Within r²SCAN, an In atom (bonded to 6 O; to 5 O without the defect; 3.20 Å from the defect) at interstitial H (charge -1; as a hydroxyl; nearest metals Ga at 2.4 Å, In at 2.5 Å, In at 2.7 Å, In at 2.9 Å and In at 3.1 Å) in InGaZnO4 in the amorphous phase (remark: not checked against measurements; a learned potential made the glass; metals trap two of the electrons, and in HSE06 such forms are almost never as stable as charge +1; includes a lasting rearrangement of the glass; without the cell's charged background, about 0.2 eV higher per unit of positive charge; with the core hole its sign may differ) is found to have an initial-state In 1s core-level shift (CLS) from the mean In binding energy in the defect-free film of -0.02 eV and an initial-state ΔBE(In 1s) vs. the same atom without the defect of 0.15 eV.
monoclinic CoSb2 (space group P2_1/c, #14) (r2SCAN structure, axes b < a < c) was studied in r2SCAN + spin-orbit coupling + Boltzmann transport with a constant relaxation time (remark: the same calculation in r2SCAN missed its lab check on Hall coefficients for a constant mean free path; its Fermi surface is small, so slight doping could change this greatly; a component's sign depends on the scattering that is assumed), where its orientationally averaged weak-field ordinary Hall coefficient at 295 K equals 173 ×10⁻¹⁰ m³/C.
A full inhibitor layer of iodoethane (bound by EtI → C2H4* + I* + ½ H2) on clean (110) facet of W (1.48 nm² cell, 2.7 molecules per nm²) was studied in r2SCAN+rVV10 (remark: the first product reacted further), where its electronic work function (eWF) equals 3.75 eV.
Within r2SCAN+rVV10, the reaction Si-CH3 + H2 → Si-H + CH4 of one molecule with one Si-CH3 bond in porous organosilicate glass (SiCOH) with a CH3:Si ratio of 2:3 (Si27C18O45H54 model) (at one 1.84 Å bond picked as typical, with the attacked Si bonded to 3 O and 1 C, and the leaving C to 3 H and 1 Si at angles of 111°, 111° and 112° to the bond) (remark: the glass is a bond-switching model; other bonds change too) is found to have a zero-point vibrational energy (ZPVE) correction to the saddle-point energy relative to the free molecule and the gas-free glass of 0.13 eV.